Ti substituting for W at the coincidence interface of tetragonal WSi2(110) with Si-terminated 3C-SiC(111), interfacial solute density of one atom per 0.71 nm², 4:9 surface cells in coincidence at 0.2°, SiC side strained by -1.7% and -2.5% | PBEsol (remark: the same calculation in r2SCAN missed its lab check; an idealized interface, with no sites tried inside the SiC) | ΔW_sep per solute atom (Rice-Wang), solute on the WSi2 fracture surface, negative for embrittlement: -0.24 eV